DFT results

RPBE run on Cu solute at the (11-23)[1-100] symmetrical tilt grain boundary in hcp Ru, one segregated atom for every 0.83 nm² of boundary (remark: only its sign in r2SCAN was checked against measurements) finished: Rice-Wang change in the work of separation per solute atom (negative if embrittling) (solute at its most stable site on either fracture surface) = -0.80 eV